Simulation summary

r²SCAN gives PbMg5S3Se3 (Cm) (at 2 GPa) a volume of 25 Å3/atom.
PBEsol gives intermetallic Ti4Co5Ni (P4/mmm) a volume of 12 Å3/atom.